First-principles data

r²SCAN+rVV10 predicts that ordered ZnTe0.5S0.5 (space group I4/mmm) has a mass per unit volume of 4.54 g/cm^3, an energy relative to competing phases of 270 meV per atom and an E_coh of 2.72 eV per atom. r²SCAN gives In3O5 (space group P2_1/c) a mass per unit volume of 6.40 g/cm^3, an energy relative to competing phases of 97 meV per atom and an E_coh of 4.32 eV per atom. r²SCAN gives the strontium bromide (100) surface (space group P4_2/mnm) (remark: perhaps lowered by a distortion) a surface energy σ of 0.24 J/m2. r²SCAN gives Sr3V2MoGe3 (space group P2_1/c) a mass per unit volume of 5.19 g/cm^3, an energy relative to competing phases of 64 meV per atom, an E_coh of 4.03 eV per atom and a D(EF) of 0.44 per eV per atom. r²SCAN gives MgFe2Ir4Al (space group I4_1/amd) a bulk modulus B of 233 GPa. r²SCAN predicts that NiSi3 (space group R-3m) has a mass per unit volume of 3.77 g/cm^3, an energy relative to competing phases of 59 meV per atom, an E_coh of 4.87 eV per atom and a D(EF) of 0.18 per eV per atom. r²SCAN+U gives Ni2Al2O5 (space group Pmma) a theoretical energy band gap of 3.71 eV. r²SCAN+rVV10 predicts that WRh3As5 (space group P2_1/m) has a cell volume per atom of 17.0 Å^3/atom. r²SCAN+rVV10 predicts that AgHg2InTe4 (space group Pmn21) has a magnetic moment of 0.00 μB per atom. r²SCAN predicts that CaCd2Cl6 (space group P-31m) has a bulk modulus B of 40 GPa. r²SCAN+rVV10 gives LiZnIn3Bi4 (space group P-42m) an E_form of -0.10 eV per atom. r²SCAN+rVV10 predicts that BiFeInTe4 (space group P4/nmm) has a largest site-resolved magnetic moment of 3.17 μ_B, a net magnetization of 0.00 T, an unsigned degree of spin polarisation at EF of 0.00 % and an energy advantage of parallel spin alignment over the best alternative arrangement of -196 meV per magnetic atom.